Formula  Symmetry  Theory  Result  observed
β-GaSe  P63/mmc  HSE  calculated E<sub>gap</sub> 1.88 eV  band gap = 2.09 eV (hexagonal)
K2SrBr2Cl2  C2/m  r2SCAN+rVV10  distance to the convex hull 50 meV per atom; cohesive energy per atom 3.68 eV per atom; density 3.00 g cm⁻³  -
ScZnSi  #194  r²SCAN  mean ε2 over 800–2500 nm (interband only, no Drude term) 32  -
TiPd<sub>6</sub>Au<sub>5</sub>  #65  r²SCAN  L* (CIELAB colour) 85; CIELAB a* 1; colour coordinate b* 2; C* value in CIELAB color space 2  -